{"formula": "ZnO(0001) (wurtzite, hydroxylated, 5.6 bridging OH/nm²)", "case": "surface Zn atom (bonded to 3 O, and to Cl of the adsorbate; 1.4 Å below the adsorbate-free surface's top heavy atom) beside intact adsorbed MoO2Cl2, coverage 0.92 per nm²", "xc": "PBEsol ΔSCF on r²SCAN+rVV10 geometries", "remark": "its lab check passed, but had no case like this; the slab has an unscreened polarization field; partly dissociated, with a bond stretched by over 18%; the slab's own field lowers the top's lines by roughly 0.2 eV against the substrate's; a bond of the surface opens", "EB(Zn 2p3/2) − EB(substrate Zn 2p3/2) [eV]": 0.62}
{"formula": "bare a-InGaZnO₄ surface", "case": "surface Zn atom (bonded to 3 O, and to Cl of the adsorbate; 1.7 Å below the adsorbate-free surface's top heavy atom) beside intact adsorbed ZrCl4, coverage 0.86 per nm²", "xc": "r²SCAN ΔSCF on r²SCAN+rVV10 geometries", "remark": "its lab check passed, but had no case like this; one small patch, and a learned potential made the glass", "EB(Zn 2p3/2) − EB(substrate Zn 2p3/2) [eV]": 0.57, "initial-state contribution to the Zn 2p3/2 core-level shift relative to the substrate peak [eV]": 0.60, "screening component of the substrate-referenced zinc 2p3/2 binding-energy shift [eV]": -0.03}